{"formula": "triclinic RbZn2(SeO3)2(OH)", "sg": "P-1", "xc": "r²SCAN shifted to the HSE06 gap", "onset of direct absorption at 1 per μm [eV]": 5.97, "computed onset above band gap [eV]": 0.15, "onset of direct absorption at 10 per μm [eV]": 6.12, "direct absorption at 589 nm [per μm]": 0.00, "efficiency of an ideal solar cell 0.5 μm thick by direct absorption [%]": 0.0}
{"formula": "triclinic C20H17F5N2O2", "sg": "P1", "xc": "r²SCAN+rVV10", "computed least direct gap [eV]": 4.16}